LaN2 [#15] by DFT-PBE => calculated density 6.23 g/cm^3, cohesion energy 5.80 eV atom⁻¹, N(E_F) 0.53 per eV per atom